Calculated properties

r²SCAN gives the CsCl-type MgTl (211) surface a surface energy of 0.50 J/m2. r²SCAN predicts that the tetragonal Ni3 Pt2 Te1 (001) surface (P4/nmm) has a surface energy of 0.08 J/m2. r²SCAN gives the hexagonal Re4 Y1 Zr1 (11-20) surface (P63mc) a surface energy of 2.67 J/m2. r2SCAN+U+rVV10 predicts that the (110) surface of Li2MoO4 (Fd-3m) has a surface energy of 0.73 J/m2. r²SCAN gives the orthorhombic Ba1 Cu1 Li1 Te2 (013) surface (Fddd) a surface energy of 0.28 J/m2. r2SCAN+U+rVV10 predicts that the orthorhombic lanthanum copper oxide (131) surface (Cmce) has a surface energy of 1.34 J/m2. r²SCAN gives the triclinic Dy15 O25 Tl1 (11-1) surface (P1) (remark: may be polar) a surface energy of 1.11 J/m2. r2SCAN+rVV10 predicts that the monoclinic As1 O5 P1 (110) surface (C2/c) has a surface energy of 0.98 J/m2. r²SCAN gives the (01-18) surface of BaSr3Te2Se2 (R3m) a surface energy of 0.34 J/m2. r²SCAN predicts that the (10-14) surface of Ti2CuAl3 (R-3m) has a surface energy of 1.97 J/m2. r²SCAN predicts that the (011) surface of Rb2MgZn2Si2H10 (P-1) has a surface energy of 0.25 J/m2. r²SCAN gives the (11-24) surface of ZrAgZn (P63/mmc) a surface energy of 1.50 J/m2. r²SCAN gives the orthorhombic Hf1 O1 Ti2 (001) surface (Cmmm) a surface energy of 2.53 J/m2. r2SCAN+rVV10 gives the orthorhombic Mg6 Sb2 Te3 (100) surface (Imm2) a surface energy of 0.43 J/m2. GGA-PBEsol predicts that the orthorhombic B1 O1 Ti3 (010) surface (Pmn21) has a surface energy of 2.18 J/m2. r²SCAN gives the orthorhombic Au2 Cu1 Zr6 (001) surface (Fmmm) a surface energy of 1.59 J/m2. r²SCAN gives the orthorhombic Au2 Cu6 Pt4 Y1 (010) surface (Immm) a surface energy of 1.44 J/m2. r2SCAN+rVV10 gives the orthorhombic Cu3 La1 S3 (011) surface (Pnma) a surface energy of 0.73 J/m2. r²SCAN predicts that the tetragonal As1 Be1 Na1 O4 (001) surface (I-4) has a surface energy of 0.97 J/m2. r²SCAN predicts that the orthorhombic Co2 P1 Tb1 (101) surface (Pnma) (no spin) has a surface energy of 1.53 J/m2. r²SCAN predicts that the (001) surface of BaSc2O (Pm) has a surface energy of 0.30 J/m2. r²SCAN predicts that the (10-13) surface of YRh5 (P6/mmm) has a surface energy of 2.07 J/m2. r2SCAN+rVV10 gives the tetragonal Cd3 Hg2 S4 Se1 (001) surface (I-4m2) (remark: may be polar) a surface energy of 1.37 J/m2. r²SCAN predicts that the cubic Al1 C4 Ti3 (100) surface (Pm-3m) has a surface energy of 1.61 J/m2.